Simulation summary

With r2SCAN meta-GGA, we obtain for nitrogen trapped by the titanium vacancy in hexagonal Ti5Si3 (space group P63/mcm, No. 193) (lowest-energy Ti site, N coordinated by 5 Ti) (remark: not checked against measurements; includes the vacancy's move to another kind of site; a site further from the vacancy may bind it more) a ZPE-uncorrected E_bind(N_i–vacancy) with attraction taken as positive of -1.09 eV and an interstitial N–vacancy binding energy including zero-point energy (positive = attractive) of -1.09 eV.
With RPBE on rescaled r2SCAN geometries, we obtain for nitrogen trapped by the nickel vacancy in trigonal Ni2Al3 (space group P-3m1, No. 164) (nearest neighbors of N: 4 Al) (remark: not checked against measurements; the lowest interstitial has a host atom off its site, which may take a high barrier to reach; in the undisturbed crystal it would dissolve less, bind to vacancies more strongly and perhaps move faster) a ZPE-uncorrected E_bind(N_i–vacancy) with attraction taken as positive of 1.09 eV and a N–vacancy binding energy (relative to interstitial N, positive for attraction, with r2SCAN ZPE correction) of 1.09 eV.
Calculations on N trapped at a vacancy of C in WC (space group P-6m2) (N next to 6 W and 2 C) with r2SCAN meta-GGA (remark: not checked against measurements) yield a ZPE-uncorrected E_bind(N_i–vacancy) with attraction taken as positive of 7.58 eV and an interstitial N–vacancy binding energy including zero-point energy (positive = attractive) of 7.64 eV.
With r2SCAN+rVV10 on rescaled r2SCAN geometries, we obtain for N trapped at a vacancy of Si in VSi2 (space group P6222) (N next to 1 Si and 3 V) (remark: not checked against measurements) a ZPE-uncorrected E_bind(N_i–vacancy) with attraction taken as positive of 1.46 eV and a N–vacancy binding energy (relative to interstitial N, positive for attraction, with r2SCAN ZPE correction) of 1.49 eV.